bare Co(0001), surface Co atom (bonded to 9 Co, and to O of the adsorbate; 0.1 Å above the adsorbate-free surface's top heavy atom; one of 2 alike) beside intact adsorbed acetone, coverage 1.19 per nm² by PBEsol ΔSCF on r²SCAN+rVV10 geometries (remark: about the mean of a spin-split line) → Co 2p3/2 core-level shift with respect to the substrate line -0.15 eV